Calculated properties

Within DFT-PBEsol, the (11-20) surface of MoRu4Co in P-6m2 (6.7 Å film) is found to have a N(E) within ~0.2 eV of EF of 1.389 states/eV per atom, a spin polarization around the Fermi energy of -5.62 % and a maximum spin magnetic moment on a single atom of 1.700 μ_B.